First-principles data

RPBE run on molybdenum silicide (Mo5Si3) (space group I4/mcm, tetragonal), V_MoV_Si (remark: the same calculation in r2SCAN missed its lab check on diffusion in compounds; a lower path may exist) finished: migration barrier in the basal plane = 2.80 eV, sum of defect formation energy and basal-plane migration barrier, stoichiometric crystal at 300 °C = 5.12 eV, migration energy in the basal plane, referenced to the lowest-energy metastable state on the migration path = 1.82 eV, migration energy Em (∥ c) = 1.87 eV, Q∥c (formation plus migration), stoichiometric crystal at 300 °C = 4.19 eV
DD-PBE0 run on O_i defect in amorphous In-Ga oxide, cation ratio In:Ga = 1:2, local structure when q = 0: peroxide unit, one O bound to Ga/In at 1.83/2.26 Å, the other to In/In at 2.14/2.45 Å, EC − EF = 0, energy referred to ½O2 (remark: a learned potential made the glass; not checked against measurements, and a related check on crystals missed; one site in one model) finished: E_form, charge state 0 = 0.97 eV
a collision-limit estimate on CCSD(T)//PBE0-D3(BJ) run on gas-phase reaction [Sn(NMe2)2]2 → 2 Sn(NMe2)2 (remark: not checked against measurements) finished: log10 of the upper limit to the high-pressure-limit rate constant (s⁻¹) at 200 °C = 4.7, log10 of the upper limit to the high-pressure-limit rate constant (s⁻¹) at 300 °C = 7.3, log10 of the upper limit to the high-pressure-limit rate constant (s⁻¹) at 400 °C = 9.2
transition-state theory on rev-vdW-DF2//r²SCAN+rVV10 run on amorphous Al2O3 surface bearing 7.2 OH groups per nm², reaction O-H* + MoO2Cl2 → O-MoO2Cl* + HCl at a full inhibitor layer of butylphosphonic acid (bound by BuPO3H2 + OH* → PC4H10O3* + H2O; 5.4 per nm²), surface cell area 1.11 nm², p = 10 Pa (remark: not checked against measurements; from a constrained structure, not a true saddle; one patch of a glass that a learned potential made; the final products' energy is unknown; the reference layer relaxed to a lower form; the slab has a lower form; with estimated vibrations) finished: common logarithm of the net per-site reaction rate in s⁻¹ at 250 °C, competition from other reactions ignored = -54.3, common logarithm of the net per-site reaction rate in s⁻¹ at 400 °C, competition from other reactions ignored = -42.3, common logarithm of the net per-site reaction rate in s⁻¹ at 550 °C, competition from other reactions ignored = -34.6
DFT-HSE06 run on InGaZnO4 (space group P2/m), W on In's site next to a vacancy of In, Ga and Zn ordered in rows, charge +1, spin 1/2, on the In site with 6 O at a mean 2.19 Å and the In site with 6 O at a mean 2.19 Å, about C1 symmetry, nucleus: In with 6 O at 2.13 to 2.24 Å, 5.06 Å from the atom with the most spin finished: ¹¹⁵In nuclear quadrupole coupling constant = 161 MHz, quadrupolar asymmetry parameter ηQ = 0.49, N↑ − N↓ in the atom's Voronoi cell = 0.000 electrons
rev-vdW-DF2 run on the reaction AlH(CH3)2F* → AlH(CH3)F* + CH3* on Al-terminated Al3Ti(110) finished: Al-C bond length in the transition state (breaking bond) = 2.44 angstrom, magnitude of the imaginary vibrational wavenumber at the saddle point, slab kept rigid = 72 cm-1, zero-point energy correction to the forward activation energy = 0.01 eV
DD-PBE0 on HSE06 geometries run on monoclinic HfO2 (space group P21/c), Sn on Hf's site next to a vacancy of O, charge -1, spin 1/2, on the O site with 3 Hf at a mean 2.08 Å, about C1 symmetry, nucleus: Sn with 3 O at 2.12 to 2.44 Å, part of the defect and with the most spin finished: N↑ − N↓ in the atom's Voronoi cell = 0.377 electrons
B2GP-PLYP-D3(BJ)//ωB97X-D3(BJ) run on gas-phase dissociation Ta(NEtMe)2 → Ta(NEtMe) + NEtMe (remark: not checked against measurements; spin-contaminated) finished: dissociation energy at 0 K = 4.12 eV
DFT-PBEsol run on otherwise H-terminated Si(001)-2×1, band of the antisymmetric Si-H stretch of SiH2 bonded to Cl and Si (one mode per cell) at the reacting site after the step SiH2Cl2(g) → SiH2Cl* + Cl* (at the two atoms of one dimer (bare Si and bare Si)), 2.4 nm² surface cell (remark: not checked against measurements; the product may have lower forms; rough, from few k-points) finished: IR intensity per cell summed over both in-plane directions = 79 km/mol
transition-state theory on optB88-vdW//r²SCAN+rVV10 (no better than guessing on published processes) run on bare W(110) versus methylated amorphous SiO2 (a model of SiOCH), with 2.8 Si-CH3 and 1.4 OH per nm², initial uptake of bis(ethylcyclopentadienyl)ruthenium after the inhibitor (dimethylamino)trimethylsilane (100 Pa; a layer with a one-molecule gap in each cell wherever it stays, which leaves SiOCH with none), precursor at 10 Pa (remark: r2SCAN+rVV10 missed its lab check on sticking probabilities; first steps on ideal surfaces, not a film's selectivity; one patch of a glass that a learned potential made; the limits are for a further step that takes 1 s or no time; the slab may have a lower form; this approach missed its lab check on selectivity; uptake on SiOCH may be too high; uptake on W(110) may be too high) finished: lower bound on the orders of magnitude by which uptake is faster on W(110) than on SiOCH at 150 °C = 14.4, upper bound on log10 of the uptake-rate ratio, W(110) to SiOCH, at 150 °C = 18.1
DFT (LDA) run on cubic rocksalt (B1) Al0.83Sc0.17N with 2.08% gadolinium substitution on the cation sublattice, fully relaxed, single Al39Sc8GdN48 SQS (remark: not checked against measurements) finished: a-axis lattice constant = 4.125 angstrom
ωB97M-V/SMD//B3LYP-D4 with no outer waters run on [Ni(C2H4NO2)(H2O)4]⁺(aq), octahedral, triplet, ligand bound by 1 amine N and 1 carboxyl O; ligand, in any protonation state: glycinate finished: partial charge on Ni from IAO population analysis = 1.37 e, intrinsic atomic orbital charge on the glycinate ligand = -0.72 e, average IAO charge per water ligand = 0.09 e, maximum hydrogen IAO charge = 0.434 e, electron spin population at the nickel centre = 1.76
LC-ωPBE + transition-state theory with a kT/h prefactor run on C dangling bond (backed by three C) near the interface of SiO2 on diamond(111), 0.8 Å into the diamond from interface 2, total charge 0, reaction: C• + H2 → C-H + H (remark: one path at one site in one model; not checked against measurements) finished: zero-point-corrected log10 of the reverse reaction rate in s⁻¹ at 125 °C = 7.9, zero-point-corrected log10 of the reverse reaction rate in s⁻¹ at 400 °C = 10.2
DFT-r2SCAN run on non-crystalline In2O3, In atom (bonded to 6 O; 3.30 Å from the defect) at an O vacancy (charge +2; the missing O was bonded to 4 In; nearest metals In at 2.5 Å, In at 2.6 Å, In at 2.6 Å, In at 2.8 Å and In at 3.3 Å) (remark: such values missed their lab check, which had only other elements; a learned potential made the glass; the sign means little, as η is near 1) finished: quadrupole coupling constant C_Q of ¹¹⁵In = -155 MHz, ηQ = 0.92
HSE06 on r²SCAN geometries run on amorphous In-Zn-O with In:Zn = 1:3, O atom (neighbours Zn at 2.02 Å (which has 3 O), Zn at 2.10 Å (4 O), Zn at 2.11 Å (5 O), In at 2.17 Å (5 O); 2.53 Å from the defect) at an O vacancy holding two H (charge 0; as two H on metals; the missing O was bonded to 1 In and 3 Zn; nearest metals Zn at 2.1 Å, Zn at 2.1 Å, Zn at 2.3 Å, In at 2.3 Å and Zn at 3.2 Å) (remark: such values missed their lab check; a learned potential made the glass) finished: ¹⁷O quadrupole coupling constant (C_Q) = 4.94 MHz, ηQ = 0.55
DFT-r2SCAN run on an extra Al atom in amorphous CaMgSi2O6, charge 0, mean over cells (remark: a learned potential made the glass; charge or spin leaves the guest in some cells) finished: Bader charge on the aluminum (Al) atom before migration = 2.58 e, net spin moment at the initial site of the migration path = 1 Bohr magnetons, nearest-neighbour distance of Al in the initial state of migration = 1.71 angstrom, initial-state strain energy of the glass matrix for migration = 11.82 eV
LAK ΔSCF on r²SCAN geometries run on amorphous In-Ga-Zn oxide (In:Ga:Zn = 2:2:1), Zn atom (neighbours O at 1.92, 1.93 and 2.05 Å; H at 1.64 Å; nearest metal In at 3.03 Å; 1.64 Å from the defect) at interstitial H (charge -1; as H on metal; nearest metals Zn at 1.6 Å, In at 1.9 Å, In at 3.0 Å, Zn at 3.3 Å and Zn at 3.3 Å) (remark: not checked against measurements; a learned potential made the glass; usually not the lowest form at this charge; includes a lasting rearrangement of the glass; without the cell's charged background, about 0.2 eV higher per unit of positive charge) finished: Zn 2p BE shift vs. mean Zn BE of the defect-free film = -0.22 eV
r²SCAN ΔSCF on r²SCAN+rVV10 geometries run on half-monolayer (2×1) phase of O in triply coordinated sites on Mo(110), C atom (in C9H17HfN2; bonded to H, 2 C and Hf; one of 5 alike) of reacted HfCp(NMe2)3 (split into C9H17HfN2 (on Mo and O) and C2H6N (on Mo)), coverage 0.89 × 10¹⁴ cm⁻² (remark: not checked against measurements; other products may be lower) finished: core-level C 1s binding-energy shift (relative to C bonded to H, 2 C and Hf in gaseous HfCp(NMe2)3, after adding the adsorbate-free surface's work function) = -0.05 eV, initial-state part of the C 1s shift (relative to C bonded to H, 2 C and Hf in gaseous HfCp(NMe2)3, after adding the adsorbate-free surface's work function) = 1.51 eV, final-state (screening) part of the C 1s shift (relative to C bonded to H, 2 C and Hf in gaseous HfCp(NMe2)3, after adding the adsorbate-free surface's work function) = -1.56 eV
r²SCAN ΔSCF run on amorphous In-Ga oxide (In:Ga = 1:5), Ga atom (with a share of the trapped electrons; neighbours O at 1.85, 1.86 and 1.87 Å; nearest metal In at 2.48 Å; 4.38 Å from the defect) at interstitial H (charge -1; as a hydroxyl; nearest metals Ga at 2.3 Å, Ga at 2.4 Å, In at 2.6 Å, Ga at 2.8 Å and Ga at 3.0 Å) (remark: not checked against measurements; a learned potential made the glass; metals trap two of the electrons, and in HSE06 such forms are almost never as stable as charge +1; without the cell's charged background, about 0.2 eV higher per unit of positive charge) finished: Ga 2p BE shift vs. mean Ga BE of the defect-free film = -0.64 eV
transition-state theory with Eckart tunneling on ωB97M-V//ωB97X-D3(BJ) run on gas-phase protolysis Co(acac)2 + HCOOH → Co(HCOO)(acac) + Hacac, Hacac: acetylacetone (enol), acac: acetylacetonate (remark: this method missed its lab check on rates; overstated, as the saddle lies below the reactants) finished: log10 of the high-pressure-limit rate constant (cm³ molecule⁻¹ s⁻¹) at 100 °C = -13.8, log10 of the high-pressure-limit rate constant (cm³ molecule⁻¹ s⁻¹) at 200 °C = -13.7, log10 of the high-pressure-limit rate constant (cm³ molecule⁻¹ s⁻¹) at 300 °C = -13.8, log10 of the high-pressure-limit rate constant (cm³ molecule⁻¹ s⁻¹) at 400 °C = -13.9
DFT-r2SCAN run on tetragonal (P42/nmc) HfO2 with Sc on 12.5% of the cation sites and Nb on 12.5% of the cation sites, stress-free, one quasi-random Hf24Sc4Nb4O64 cell (remark: not checked against measurements) finished: min(apc, bpc, cpc) = 5.052 angstrom, second-longest pseudocubic lattice parameter = 5.056 angstrom, maximum pseudocubic lattice parameter = 5.211 angstrom
scalar-relativistic PBE0 run on free pair of neutral aluminum and rubidium atoms, lowest-lying state found, central collision (b = 0), energy in the centre-of-mass frame (remark: not checked against measurements) finished: distance of closest approach at 1000 eV = 0.501 angstrom, distance of closest approach at 3000 eV = 0.3266 angstrom
r²SCAN-D4//PBE0-D3(BJ) run on gas-phase reaction Si(NMe2)2(OH)2 → Si(NMe2)(OH)2 + NMe2 (remark: not checked against measurements) finished: bond dissociation enthalpy, ΔH_298 = 379.4 kJ mol⁻¹
transition-state theory on PBE0-D3(BJ) run on gas-phase reaction AsMe3 + NH3 → AsMe2(NH2) + CH4 (remark: not checked against measurements; the barrier from the reactants' complex may be much higher) finished: lg(k′/s⁻¹) at 200 °C and 100 Pa coreactant partial pressure, pseudo-first-order = -23.8, lg(k′/s⁻¹) at 300 °C and 100 Pa coreactant partial pressure, pseudo-first-order = -19.0, lg(k′/s⁻¹) at 400 °C and 100 Pa coreactant partial pressure, pseudo-first-order = -15.7